Simulation summary

Formula	Symmetry	Case	Method	Remark	Cleavage energy [J/m2]
Pd2TeSe3	P21	sheet, 2 layers	CHGNet 0.3.0 (machine-learned potential)	doubtful: it includes the strain energy of another functional's geometry	0.31